{"compound": "gas-phase reaction MoO(NH2)4 → MoO(NH2)3 + NH2", "method": "ωB97M-V//PBE0-D3(BJ)", "remark": "not checked against measurements", "bond dissociation enthalpy at 298 K [kJ mol⁻¹]": 197.4, "Gibbs free energy of reaction at 298 K and 1 bar [kJ mol⁻¹]": 142, "Gibbs free energy of reaction at 500 K and 1 bar [kJ mol⁻¹]": 104, "Gibbs free energy of reaction at 700 K and 1 bar [kJ mol⁻¹]": 67}
{"compound": "gas-phase reaction SeCl(NMe2) → SeCl + NMe2", "method": "r²SCAN-D4//PBE0-D3(BJ)", "remark": "not checked against measurements", "bond dissociation enthalpy at 298 K [kJ mol⁻¹]": 216.0}
{"compound": "the gas-phase reaction HfCl3(NC4H8) → HfCl3 + NC4H8", "system": "NC4H8: pyrrolidino", "method": "ωB97M-V//PBE0-D3(BJ)", "remark": "not checked against measurements", "bond dissociation enthalpy at 298 K [kJ mol⁻¹]": 394.1, "Gibbs free energy of reaction at 298 K and 1 bar [kJ mol⁻¹]": 344, "Gibbs free energy of reaction at 500 K and 1 bar [kJ mol⁻¹]": 307, "Gibbs free energy of reaction at 700 K and 1 bar [kJ mol⁻¹]": 270}
{"compound": "gas-phase reaction Si(NMe2)3(acac) → Si(NMe2)3 + acac", "system": "acac: acetylacetonato", "method": "ωB97M(2)//PBE0-D3(BJ)", "remark": "not checked against measurements", "bond dissociation enthalpy at 298 K [kJ mol⁻¹]": 429.0}
{"compound": "gas-phase reaction GeMe3(OPh) → GeMe3 + OPh", "method": "ωB97M(2)//PBE0-D3(BJ)", "remark": "not checked against measurements", "bond dissociation enthalpy at 298 K [kJ mol⁻¹]": 338.8}
{"compound": "gas-phase reaction ZnCl(OiPr) → ZnCl + OiPr", "method": "r²SCAN-D4//PBE0-D3(BJ)", "remark": "not checked against measurements", "bond dissociation enthalpy at 298 K [kJ mol⁻¹]": 335.0}
{"compound": "gas-phase reaction LaF2 → LaF + F", "method": "r²SCAN-D4//PBE0-D3(BJ)", "remark": "not checked against measurements", "bond dissociation enthalpy at 298 K [kJ mol⁻¹]": 650.3}
{"compound": "gas-phase reaction Ge(OiPr)2 → Ge(OiPr) + OiPr", "method": "ωB97M-V//PBE0-D3(BJ)", "remark": "not checked against measurements", "bond dissociation enthalpy at 298 K [kJ mol⁻¹]": 389.8, "Gibbs free energy of reaction at 298 K and 1 bar [kJ mol⁻¹]": 335, "Gibbs free energy of reaction at 500 K and 1 bar [kJ mol⁻¹]": 295, "Gibbs free energy of reaction at 700 K and 1 bar [kJ mol⁻¹]": 255}
{"compound": "gas-phase reaction TaCl4(SMe) → TaCl4 + SMe", "method": "ωB97M(2)//PBE0-D3(BJ)", "remark": "not checked against measurements", "bond dissociation enthalpy at 298 K [kJ mol⁻¹]": 270.3}
{"compound": "gas-phase reaction Cr(iPr-fmd)3 → Cr(iPr-fmd)2 + iPr-fmd", "system": "iPr-fmd: N,N'-diisopropylformamidinato", "method": "ωB97M-V//PBE0-D3(BJ)", "remark": "not checked against measurements", "bond dissociation enthalpy at 298 K [kJ mol⁻¹]": 282.0, "Gibbs free energy of reaction at 298 K and 1 bar [kJ mol⁻¹]": 209, "Gibbs free energy of reaction at 500 K and 1 bar [kJ mol⁻¹]": 158, "Gibbs free energy of reaction at 700 K and 1 bar [kJ mol⁻¹]": 109}
{"compound": "gas-phase reaction BiMe2(OtBu) → BiMe2 + OtBu", "method": "ωB97M(2)//PBE0-D3(BJ)", "remark": "not checked against measurements", "bond dissociation enthalpy at 298 K [kJ mol⁻¹]": 266.4}
{"compound": "gas-phase reaction LaCp2(NMe2) → LaCp2 + NMe2", "method": "CCSD(T)//PBE0-D3(BJ)", "remark": "not checked against measurements; a large T1 diagnostic", "bond dissociation enthalpy at 298 K [kJ mol⁻¹]": 346.8}